First-principles data

According to optB88-vdW//rev-vdW-DF2, the reaction Rh(Cp)* + O* → Rh* + cyclo[CH(O)CHCHCHCH]* on Rh(100) (remark: this method puts whole depositions too far uphill) has a reaction energy with each species adsorbed separately of 0.39 eV.